Q: What does r2SCAN+rVV10 give for a freestanding (011)-oriented Hf₀.₅Zr₀.₅O₂ thin film 8 cation layers thick, cut from the ferroelectric orthorhombic Pca2_1 phase (polar axis c, Hf and Zr in alternate planes, with 1 × (O²⁻ added on the positive face and O²⁻ taken off on the negative face) per 37 Å² cell) (remark: not checked against measurements; it may have no barrier to the lower form; only metastable; the k-mesh can miss a band edge)?
A: The electron affinity (from the bulk band edge, polarization's positive face) is 2.65 eV and the electron affinity (from the bulk band edge, polarization's negative face) is 1.19 eV.

Task: estimate the r2SCAN+rVV10 result for a freestanding (101)-oriented ZrO₂ thin film 8 cation layers thick, cut from the ferroelectric orthorhombic Pca2_1 phase (c-axis polarization, per 37 Å² cell: 1 extra OH⁻ on the positive side, 1 extra H⁺ on the negative side) (remark: not checked against measurements; sensitive to the arrangement of H; the k-mesh can miss a band edge).
Answer: electron affinity (from the bulk band edge, polarization's positive face) 1.86 eV and electron affinity (from the bulk band edge, polarization's negative face) 1.80 eV